First-principles data

We ran DFT-r2SCAN on MgIrO$_{4}$ in No. 30 (at T = 600 K) and found that its median heat-carrier MFP is 30 nm, its median group velocity of heat-carrying phonons is 3.2 km/s and its τ$_{median}$ of heat-conducting phonons is 8.0 ps. We ran DFT-r2SCAN on Ca$_{2}$TeO$_{5}$ in No. 15 (at T = 600 K) and found that its median heat-carrier MFP is 11 nm, its median group velocity of heat-carrying phonons is 3.7 km/s and its τ$_{median}$ of heat-conducting phonons is 2.4 ps. When dinickel germanide in No. 62 (at T = 600 K) is calculated with DFT-r2SCAN, the median heat-carrier MFP is 2.4 nm, the median group velocity of heat-carrying phonons is 2.1 km/s and the τ$_{median}$ of heat-conducting phonons is 1.1 ps. We ran r²SCAN+U on Ag$_{3}$FeV$_{2}$O$_{8}$ in No. 15 (at T = 300 K) and found that its median heat-carrier MFP is 1.7 nm, its median group velocity of heat-carrying phonons is 1.3 km/s and its τ$_{median}$ of heat-conducting phonons is 1.8 ps. When KPuO$_{2}$(CO$_{3}$) in No. 194 (at T = 300 K) is calculated with DFT-r2SCAN, the median heat-carrier MFP is 12 nm, the median group velocity of heat-carrying phonons is 2.3 km/s and the τ$_{median}$ of heat-conducting phonons is 5.0 ps. When β-Sr2SiO4 in P21/c (at 600 K) is calculated with DFT-r2SCAN, the median heat-carrier MFP is 6.8 nm, the median group velocity of heat-carrying phonons is 2.8 km/s and the τ$_{median}$ of heat-conducting phonons is 2.1 ps. We ran DFT-r2SCAN on Cu$_{2}$GaBS$_{4}$ in No. 82 (at T = 300 K) and found that its median heat-carrier MFP is 120 nm, its median group velocity of heat-carrying phonons is 3.0 km/s and its τ$_{median}$ of heat-conducting phonons is 31 ps. When dysprosium ferrite in No. 62 (at T = 300 K) is calculated with r²SCAN+U, the median heat-carrier MFP is 52 nm, the median group velocity of heat-carrying phonons is 2.9 km/s and the τ$_{median}$ of heat-conducting phonons is 16 ps. We ran r²SCAN+rVV10 on Bi$_{2}$Sb$_{2}$S$_{3}$ in No. 166 (at T = 300 K) and found that its median heat-carrier MFP is 17 nm, its median group velocity of heat-carrying phonons is 1.4 km/s and its τ$_{median}$ of heat-conducting phonons is 12 ps. When β-diboron trioxide in No. 36 (at T = 600 K) is calculated with DFT-r2SCAN, the median heat-carrier MFP is 35 nm, the median group velocity of heat-carrying phonons is 6.4 km/s and the τ$_{median}$ of heat-conducting phonons is 5.4 ps. When monoclinic double perovskite Sr$_{2}$InNbO$_{6}$ (at T = 600 K) is calculated with DFT-r2SCAN, the median heat-carrier MFP is 9.7 nm, the median group velocity of heat-carrying phonons is 3.0 km/s and the τ$_{median}$ of heat-conducting phonons is 2.9 ps. When LaMg$_{2}$VN$_{4}$ in No. 31 (at T = 300 K) is calculated with DFT-r2SCAN, the median heat-carrier MFP is 76 nm, the median group velocity of heat-carrying phonons is 2.9 km/s and the τ$_{median}$ of heat-conducting phonons is 23 ps. When Cu$_{2}$MgO$_{3}$ in No. 59 (at T = 300 K) is calculated with DFT-r2SCAN, the median heat-carrier MFP is 88 nm, the median group velocity of heat-carrying phonons is 3.4 km/s and the τ$_{median}$ of heat-conducting phonons is 26 ps. When YHfSbO$_{6}$ in No. 163 (at T = 300 K) is calculated with DFT-r2SCAN, the median heat-carrier MFP is 70 nm, the median group velocity of heat-carrying phonons is 2.9 km/s and the τ$_{median}$ of heat-conducting phonons is 17 ps. We ran DFT-r2SCAN on TmNiSb in No. 216 (at T = 300 K) and found that its median heat-carrier MFP is 39 nm, its median group velocity of heat-carrying phonons is 2.3 km/s and its τ$_{median}$ of heat-conducting phonons is 18 ps. We ran r²SCAN+U on CoVO$_{4}$ in No. 12 (at T = 600 K) and found that its median heat-carrier MFP is 26 nm, its median group velocity of heat-carrying phonons is 4.0 km/s and its τ$_{median}$ of heat-conducting phonons is 5.3 ps. When VOCl in Pmmn (at 300 K) is calculated with r²SCAN+U+rVV10, the median heat-carrier MFP is 34 nm, the median group velocity of heat-carrying phonons is 3.3 km/s and the τ$_{median}$ of heat-conducting phonons is 11 ps. We ran r²SCAN+rVV10 on Zr2Se3S3 in Pm (at 300 K) and found that its median heat-carrier MFP is 64 nm, its median group velocity of heat-carrying phonons is 2.4 km/s and its τ$_{median}$ of heat-conducting phonons is 21 ps. We ran r²SCAN+rVV10 on Ga7Te10 in R32 (at 600 K) and found that its median heat-carrier MFP is 64 nm, its median group velocity of heat-carrying phonons is 1.6 km/s and its τ$_{median}$ of heat-conducting phonons is 38 ps. When orthorhombic germanium disulphide (at T = 300 K) is calculated with r²SCAN+rVV10, the median heat-carrier MFP is 9.7 nm, the median group velocity of heat-carrying phonons is 1.6 km/s and the τ$_{median}$ of heat-conducting phonons is 6.2 ps. We ran r²SCAN+U+rVV10 on Co$_{2}$(TeO$_{3}$)Cl$_{2}$ in No. 11 (at T = 300 K) and found that its median heat-carrier MFP is 24 nm, its median group velocity of heat-carrying phonons is 2.3 km/s and its τ$_{median}$ of heat-conducting phonons is 8.9 ps. When Cs$_{2}$PbO$_{2}$ in No. 2 (at T = 300 K) is calculated with r²SCAN+rVV10, the median heat-carrier MFP is 13 nm, the median group velocity of heat-carrying phonons is 1.3 km/s and the τ$_{median}$ of heat-conducting phonons is 10 ps. We ran r²SCAN+rVV10 on AuAl$_{5}$Te$_{8}$ in No. 111 (at T = 600 K) and found that its median heat-carrier MFP is 3.7 nm, its median group velocity of heat-carrying phonons is 1.2 km/s and its τ$_{median}$ of heat-conducting phonons is 3.3 ps. When ferroelectric orthorhombic zirconium(IV) oxide (at T = 300 K) is calculated with DFT-r2SCAN, the median heat-carrier MFP is 31 nm, the median group velocity of heat-carrying phonons is 3.7 km/s and the τ$_{median}$ of heat-conducting phonons is 7.2 ps. When Ca$_{2}$(CN$_{2}$)F$_{2}$ in No. 164 (at T = 300 K) is calculated with DFT-r2SCAN, the median heat-carrier MFP is 11 nm, the median group velocity of heat-carrying phonons is 3.4 km/s and the τ$_{median}$ of heat-conducting phonons is 3.0 ps. We ran DFT-r2SCAN on Ca$_{5}$N$_{2}$S$_{2}$ in No. 12 (at T = 600 K) and found that its median heat-carrier MFP is 12 nm, its median group velocity of heat-carrying phonons is 3.8 km/s and its τ$_{median}$ of heat-conducting phonons is 2.9 ps. When ordered Mg$_{0.5}$Hg$_{0.25}$Zn$_{0.25}$Se in No. 121 (at T = 300 K) is calculated with r²SCAN+rVV10, the median heat-carrier MFP is 20 nm, the median group velocity of heat-carrying phonons is 1.7 km/s and the τ$_{median}$ of heat-conducting phonons is 16 ps. We ran r²SCAN+rVV10 on PrOBr in P4/nmm (at 600 K) and found that its median heat-carrier MFP is 7.2 nm, its median group velocity of heat-carrying phonons is 2.5 km/s and its τ$_{median}$ of heat-conducting phonons is 3.1 ps. We ran DFT-r2SCAN on Cs$_{4}$Cu$_{3}$F$_{10}$ in No. 5 (at T = 300 K) and found that its median heat-carrier MFP is 12 nm, its median group velocity of heat-carrying phonons is 1.6 km/s and its τ$_{median}$ of heat-conducting phonons is 6.9 ps. When Ni2Si in Pnma (at 600 K) is calculated with DFT-r2SCAN, the median heat-carrier MFP is 4.8 nm, the median group velocity of heat-carrying phonons is 2.8 km/s and the τ$_{median}$ of heat-conducting phonons is 1.6 ps. When Ba$_{3}$SeS$_{2}$ in No. 71 (at T = 600 K) is calculated with r²SCAN+rVV10, the median heat-carrier MFP is 26 nm, the median group velocity of heat-carrying phonons is 1.9 km/s and the τ$_{median}$ of heat-conducting phonons is 12 ps. We ran DFT-r2SCAN on BaGeTeO6 in P-6c2 (at 600 K) and found that its median heat-carrier MFP is 16 nm, its median group velocity of heat-carrying phonons is 2.7 km/s and its τ$_{median}$ of heat-conducting phonons is 7.0 ps.